B2GP-PLYP-D3(BJ)//ωB97X-D3(BJ) predicts that gaseous Ni(PMe3) (name: (trimethylphosphine)nickel) (remark: a ground state's spin is unsure) has a S–T gap E_triplet − E_singlet (without ZPVE) of 1.26 eV. r²SCAN-D4//ωB97X-D3(BJ) gives gaseous RhF4⁺ (singlet, cation of: rhodium tetrafluoride) (remark: a ground state's spin is unsure) a S–T gap E_triplet − E_singlet (without ZPVE) of -0.02 eV. ωB97M-V//ωB97X-D3(BJ) predicts that gaseous MoH(CO)3⁺ (singlet, cation of: tricarbonylhydridomolybdenum) has a S–T gap E_triplet − E_singlet (without ZPVE) of 0.27 eV. B2GP-PLYP-D3(BJ)//ωB97X-D3(BJ) predicts that gaseous TaOCl2⁻ (singlet, anion of: dichlorooxotantalum) has a S–T gap E_triplet − E_singlet (without ZPVE) of 0.39 eV. r²SCAN-D4//ωB97X-D3(BJ) predicts that gaseous TaF2Cl2⁻ (singlet, anion of: dichlorodifluorotantalum) has a S–T gap E_triplet − E_singlet (without ZPVE) of 0.22 eV. r²SCAN-D4//ωB97X-D3(BJ) gives gaseous Mo(NtBu)(NH2)2 (name: diamido(tert-butylimido)molybdenum) (remark: a ground state's spin is unsure) a S–T gap E_triplet − E_singlet (without ZPVE) of -0.14 eV. B2GP-PLYP-D3(BJ)//ωB97X-D3(BJ) predicts that gaseous HfHF (name: fluorohydridohafnium) has a S–T gap E_triplet − E_singlet (without ZPVE) of 0.31 eV. B2GP-PLYP-D3(BJ)//ωB97X-D3(BJ) gives gaseous YH2⁻ (singlet, anion of: yttrium dihydride) a S–T gap E_triplet − E_singlet (without ZPVE) of 0.44 eV. PBE0-D3(BJ)//ωB97X-D3(BJ) gives gaseous RuFCl3 (name: trichlorofluororuthenium) (remark: a ground state's spin is unsure) a S–T gap E_triplet − E_singlet (without ZPVE) of 0.09 eV and an electronic spin-state splitting (quintet minus singlet) of -0.04 eV. r²SCAN-D4//ωB97X-D3(BJ) gives gaseous Co(SiH3)(CO)3 (name: tricarbonyl(silyl)cobalt) a S–T gap E_triplet − E_singlet (without ZPVE) of 0.87 eV. B2GP-PLYP-D3(BJ)//ωB97X-D3(BJ) predicts that gaseous RuH(PF3)2⁻ (singlet, anion of: hydridobis(trifluorophosphine)ruthenium) has a S–T gap E_triplet − E_singlet (without ZPVE) of 0.69 eV. ωB97M-V//ωB97X-D3(BJ) predicts that gaseous AsO2⁺ (singlet, cation of: arsenic dioxide) has a S–T gap E_triplet − E_singlet (without ZPVE) of 0.58 eV. PBE0-D3(BJ)//ωB97X-D3(BJ) gives gaseous TaO(OMe) (name: methoxooxotantalum) a S–T gap E_triplet − E_singlet (without ZPVE) of 0.29 eV. ωB97M-V//ωB97X-D3(BJ) predicts that gaseous P(NMe2) (name: (dimethylamido)phosphorus) has a S–T gap E_triplet − E_singlet (without ZPVE) of 0.22 eV. r²SCAN-D4//ωB97X-D3(BJ) gives gaseous LaBr (name: lanthanum monobromide) (remark: a ground state's spin is unsure) a S–T gap E_triplet − E_singlet (without ZPVE) of -0.03 eV. B2GP-PLYP-D3(BJ)//ωB97X-D3(BJ) gives gaseous Ni(allyl)⁺ (singlet, cation of: (allyl)nickel) a S–T gap E_triplet − E_singlet (without ZPVE) of 0.90 eV. r²SCAN-D4//ωB97X-D3(BJ) gives gaseous ZrCl(NH2)2⁻ (singlet, anion of: diamidochlorozirconium) a S–T gap E_triplet − E_singlet (without ZPVE) of 0.21 eV. PBE0-D3(BJ)//ωB97X-D3(BJ) predicts that gaseous PdF3⁻ (singlet, anion of: palladium trifluoride) has a S–T gap E_triplet − E_singlet (without ZPVE) of 0.20 eV. PBE0-D3(BJ)//ωB97X-D3(BJ) gives gaseous ZrMeF2⁻ (singlet, anion of: difluoro(methyl)zirconium) a S–T gap E_triplet − E_singlet (without ZPVE) of 0.28 eV. B2GP-PLYP-D3(BJ)//ωB97X-D3(BJ) predicts that gaseous HfCpBr2⁻ (singlet, anion of: dibromo(cyclopentadienyl)hafnium) (remark: a ground state's spin is unsure) has a S–T gap E_triplet − E_singlet (without ZPVE) of 0.15 eV. ωB97M-V//ωB97X-D3(BJ) predicts that gaseous RuO2F2 (name: difluorodioxoruthenium) has a S–T gap E_triplet − E_singlet (without ZPVE) of 0.29 eV.